{"compound": "LaAuSO2", "space_group": "P2_1, No. 4", "system": "biaxially strained by -2.4% in the (001) plane", "method": "r2SCAN", "lowest zone-center optical phonon frequency (negative if imaginary) [1/cm]": 44.44}
{"compound": "SrZn3O4", "space_group": "Pm-3m", "method": "rigid-ion Morse (force field)", "vL (polycrystal) [km/s]": 5.821, "polycrystalline transverse sound velocity [km/s]": 3.358, "Debye temperature derived from elastic moduli [K]": 488.5}
{"compound": "Sc2TiN3", "space_group": "P-3m1", "method": "PBEsol+DMFT", "maximum long-time d-shell magnetic moment in the paramagnetic phase [Bohr magnetons]": 0.089, "max. d-shell μ_inst [Bohr magnetons]": 1.370, "mass enhancement m*/m": 1.118}
{"compound": "Ca3Zn2Ga", "space_group": "P4/mmm, No. 123", "method": "HSE06", "computed band gap Eg [eV]": 0.0}